Compound, Space group, Functional, Mean Pd–neighbor distance (12 nearest neighbors) [Å]
CrPd5Ru3, "Imm2, orthorhombic", PBEsol, 2.700